Calculated properties

Compound & Theory & Energy relative to the constituent binaries [meV/atom] \\
\hline
3.7e15 cm-3 doped 2H-BN of thickness 20 µm & GGA-PBEsol & 16.4 \\
10 um 3C-C with 5E15/cm3 doping & GGA-PBEsol & 0.0 \\
4 µm, 2 × 10¹⁵ cm⁻³ doped 4H-SiC epilayer & GGA-PBEsol & 0.0 \\
GeSi (thickness 0.65 um, dopant conc. 1E+15 cm-3) & GGA-PBEsol & 14.4 \\
Ga3InAs4 under +1.2% strain & GGA-PBEsol & 17.3 \\
0.5 µm of Si, doped to 2e15 cm⁻³ & GGA-PBEsol & 0.0 \\
3e15 cm-3 doped 2H-BP of thickness 20 µm & GGA-PBEsol & 7.2 \\
AlGa3As3P (thickness 1.25 um, dopant conc. 1E+15 cm-3) & GGA-PBEsol & 18.3 \\